Simulation summary

## Ag₂O(100) (Pn-3m)/SiS₂(110) (Ibam)
r2SCAN+rVV10 with HSE06 band edges results
VBO (Ag₂O relative to SiS₂): 2.11 eV
CBO (Ag₂O relative to SiS₂): -0.73 eV